DFT-HSE06 gives monoclinic Ba1 Ge1 Sn1 in P2/c, monoclinic (remark: doubtful: it includes the strain energy of another functional's geometry) a heat of formation of -0.6 eV per atom.
DFT (LDA) predicts that Sc8CS4 in R-3m (remark: doubtful: it includes the strain energy of another functional's geometry) has a heat of formation of -1.4 eV per atom.
DFT-PBEsol predicts that orthorhombic Ag1 Ga1 S1 Te1 in I212121, orthorhombic has a heat of formation of -0.3 eV per atom.
DFT-r2SCAN gives Cu8In in I4/mmm a heat of formation of 0.0 eV per atom.
rev-vdW-DF2 gives Sn3SiS4Te4 in P1 a heat of formation of -0.2 eV per atom.
PBEsol+D3 predicts that trigonal bismuth trifluoride (remark: doubtful: it includes the strain energy of another functional's geometry) has a heat of formation of -2.4 eV per atom. As measured, BiF3 (phase not stated) has a formation enthalpy of -900 kJ/mol (298 K).
r2SCAN+rVV10+SOC predicts that rhombohedral C7 Nb4 Ta1 Ti2 in R-3m, rhombohedral has a heat of formation of -0.8 eV per atom.
DFT (LDA) gives a two-dimensional crystal of monoclinic S4 Sn1 Zr1 in P21/m, monoclinic (1 layer thick) a heat of formation of -1.0 eV per atom.